formula  space group  case  method  remark  result  experiment
TiNi3-type ThPd3  P6_3/mmc  neutral Pd vacancy (site 1 of 2), 32-atom supercell, Pd-rich conditions  r²SCAN  -  ΔEf 1.88 eV  -
Sc2InAl2N5  Cm  -  PET-OMAD-S+D3(BJ) (machine-learned potential)  -  formation energy -1.37 eV per atom  -
Mn2GaAl  Pmmm  (110) facet, film 6.5 angstroms in thickness  GGA-PBE  -  net magnetization 1.37 μB/atom  -
TiSiC2  P3m1  (11-20) facet, film 9.7 angstroms in thickness  GGA-PBE  doubtful: it includes the strain energy of another functional's geometry  surface energy 1.84 J/m2  -
HfPtS4  P2/m  two-dimensional crystal, 1 ML  PBE+D3(BJ)  doubtful: the cell's symmetry or starting geometry may have kept it from a lower structure  ionisation energy 6.02 eV  -
NaAlSi  P4/nmm  (100) facet, film 16.4 angstroms in thickness  PBE+D3(BJ)  -  D(E) averaged from about 0.2 eV below to about 0.2 eV above EF 0.088 states/eV per atom  -
In2Ga2As3Sb  Pm  Cd substituting for In (next to 3 As and 1 Sb), 1 in 8  MACE-MPA-0 (machine-learned potential)  -  energy of substitution 0.18 eV  -
BaAg2S2  P-3m1  (11-20) facet, film 4.3 angstroms in thickness  GGA-PBE  -  ionisation energy 3.89 eV  -
Sc2In  P6_3/mmc  (11-20) facet, film 5.1 angstroms in thickness  GGA-PBE  -  work function Φ 3.55 eV  -
ZrSnTi2Se8  -  two-dimensional crystal  PET-OMAD-S (machine-learned potential)  -  formation energy -0.92 eV per atom  -
InGaN2  P3m1  neutral N vacancy (next to 1 Ga and 3 In), 36-atom host supercell, chemical potentials taken from the elemental phases  GGA-PBEsol  -  ΔEf 1.52 eV  -
TaNbN2  P-3m1  (10-10) facet, film 5.0 angstroms in thickness  WC  -  D(E) averaged from about 0.2 eV below to about 0.2 eV above EF 0.623 states/eV per atom  -
rhombohedral B4C  R-3m  N substituting for C (2-fold site), 1 in 12  HSE  -  computed maximum gap around the Fermi energy 1.274 eV; computed gap between the highest occupied and lowest unoccupied levels 0.000 eV; M_tot per cell 1 μB; max. atomic spin moment ms 0.596 μB  undoped B4C (rhombohedral, R-3m): band gap = 2.1 eV (298 K, listed as direct)
RbCu4S3  P4/mmm  La substituting for Rb, 1 in 4  GGA-PBE  doubtful  D(E) averaged from about 0.4 eV below to about 0.4 eV above EF 0.271 states/eV per atom  -
TiMoCN  P3m1  -  r²SCAN  -  D(E) averaged from about 0.4 eV below to about 0.4 eV above EF 0.185 states/eV per atom; DOS spin polarization near EF 2.99 %; max. atomic spin moment ms 0.734 μB  -
MoSiC2  P6_3mc  -  PET-OMAD-S (machine-learned potential)  -  volume per atom 11.4 A^3/atom  -
LiNbO3  C2/c  (001) facet, film 4.9 angstroms in thickness  GGA-PBEsol  -  EA 3.39 eV  LiNbO3 (R3c): electron affinity = 1.5 eV
Al3AsSb2  P-4m2  neutral Sb vacancy (site 3 of 3), 24-atom host supercell, chemical potentials taken from the elemental phases  GGA-PBE  doubtful  ΔEf 3.26 eV  -
Au2In3Sn  R3m  (11-20) surface, 7.0 Å film  GGA-PBE  -  D(E) averaged from about 0.2 eV below to about 0.2 eV above EF 0.477 states/eV per atom  -
L10 NiFe  P4/mmm  (110) facet, film 7.0 angstroms in thickness  SevenNet-l3i5 (machine-learned potential)  -  surface energy 2.15 J/m2  -
Ba4SiGe3O12  P1  -  vdW-DF-cx  -  average electron effective mass 0.45 m0  -
TiAs  P6_3/mmc  (11-20) facet, film 3.6 angstroms in thickness  GGA-PBEsol  -  work function Φ 4.87 eV  -
Li5Al4  P-3m1  Pb substituting for Al (next to 4 Al and 10 Li), 1 in 16  GGA-PBEsol  -  D(E) averaged from about 0.4 eV below to about 0.4 eV above EF 0.173 states/eV per atom  -
Pt4AlGa7  P-43m  substitutional Zn on the Ga site (site 2 of 3), 1 in every 28 substituted  GGA-PBEsol  doubtful  energy of substitution 0.40 eV  -